{"formula": "HfO₂ with the monoclinic P21/c structure, Y acceptors on 6.25% of the cation sublattice, O-site vacancies (1.56%) providing charge compensation", "case": "clamped to the polar phase's (001) plane at -2% biaxial strain, in its own lowest orientation, one quasi-random Hf30Y2O63 cell", "xc": "HSE06 on r2SCAN+rVV10 geometries", "remark": "not checked against measurements", "total energy relative to the ferroelectric orthorhombic (Pca2_1) film [meV per formula unit]": -42.2}
{"formula": "R3m InGaZnO₄ with 11.1% of the Zn atoms replaced by Y (1.4×10²¹ cm⁻³)", "case": "crystal with Ga and Zn in separate layers, periodic array of neutral dopants, at the undoped r2SCAN lattice, no spin-orbit coupling", "xc": "r²SCAN", "remark": "not checked against measurements", "E_F − E_CBM [eV]": 1.312}
{"formula": "Ga-site-doped GaN (P63mc, [Ca]/([Ca]+[Ga]) = 6.25%, N_Ca = 2.7×10²¹ cm⁻³)", "case": "periodic array of neutral dopants, at the undoped r2SCAN lattice, no spin-orbit coupling", "xc": "r²SCAN", "remark": "not checked against measurements", "total spin moment per impurity [μB]": 1, "on-site magnetic moment of calcium [μB]": 0.06, "magnetic moment μ_NN on the neighbors of Ca [μB]": 0.68}
{"formula": "vacancy of Sn beside an adatom of H in free-standing monolayer 1T-SnS2", "xc": "HSE", "remark": "not checked against measurements", "formation energy for q = 0, chemical potentials from H₂ gas and α-Sn [eV]": 3.58}